Computed values

| compound | symmetry | system | functional | formation enthalpy [eV atom⁻¹] |
|---|---|---|---|---|
| rhombohedral HfS6SnTi | R-3, rhombohedral | ordering with R-3 symmetry, 100% of pairs unlike | rev-vdW-DF2 | -1.17 |
| Mn$_5$Al$_6$ | Immm | - | MACE-MPA-0 (machine-learned potential) | -0.24 |